Compound  Space group  Case  Functional  Strain energy Es [meV per atom]  Uniaxial normal stress (compression negative) [GPa]
CdHg2Te3  C2  +3% uniaxial strain along [100], other dimensions held  PBE  2.898  0.876
trigonal B2NP  P3m1, No. 156  -0.5% uniaxial strain along [1-100]  GFN1-xTB (tight binding)  0.292  -2.102
SnGeSb4Te8  Cm  +2% uniaxial strain along [001]  PBE  1.814  0.760
hexagonal lithium chloride  P6_3mc, No. 186  +1.6% uniaxial strain along [0001]  PBE  0.394  0.458